| compound | symmetry | system | theory | remark | highest phonon wavenumber at q = 0 (without LO–TO splitting) [1/cm] |
|---|---|---|---|---|---|
| Sc₃Cu₂Zn | P4/mmm, No. 123 | [110] axis strained uniaxially by -1% | MACE-MPA-0 (machine-learned potential) | without LO-TO splitting | 166 |
| ScMnPt2 | I4/mmm | on the lattice of TiMnPt2 | DFT-HSE06 | without LO-TO splitting | 312 |
| Cs₂ThSnS₄ | P2/m, No. 10 | - | DFT-HSE06 | without LO-TO splitting | 289 |
| AlGaSnI₆ | R3, No. 146 | [11̄00] axis strained uniaxially by +1% | HSE06+D3(BJ) | without LO-TO splitting | 385 |
| Nb₄Rh₄SbAs₃ | P4̄3m, No. 215 | - | MACE-MPA-0 (machine-learned potential) | without LO-TO splitting | 201 |
| H6O2ICl | R3m | - | rVV10 | without LO-TO splitting | 2899 |
| RbAu₃Te₂ | P3̄m1, No. 164 | - | PBEsol+D3(BJ) | doubtful: it relaxed to a cell whose proportions differ from the given one's by over 8%; without LO-TO splitting | 211 |
| Zr3Ag2PdAl3 | P-62m | - | DFT-PBEsol | without LO-TO splitting | 336 |
| Ti₂W | I4/mmm, No. 139 | (001) plane strained biaxially by -1.5% | HISS | without LO-TO splitting | 289 |
| CaYS2 | R-3m | - | PET-OMat-S (machine-learned potential) | without LO-TO splitting | 276 |
| RbTlIn2Cl4 | P2/m | +1.2% biaxial strain in the (010) plane | DFT-r2SCAN | without LO-TO splitting | 147 |
| MoMn2Al | Fm-3m | - | DFT-PBEsol | without LO-TO splitting | 363 |
| Mo2CuAl | I4/mmm | - | PET-OMAD-S (machine-learned potential) | without LO-TO splitting | 357 |
| Na₂Al₂STeSe₂ | C2, No. 5 | constrained to the Ag₂Al₂STeSe₂ lattice | DFT-PBEsol | without LO-TO splitting | 453 |
| LaIn₂HgSi | I4mm, No. 107 | - | DFT-r2SCAN | without LO-TO splitting | 257 |
| SrOBr | C2/m, No. 12 | - | HSE06+D3 | without LO-TO splitting | 921 |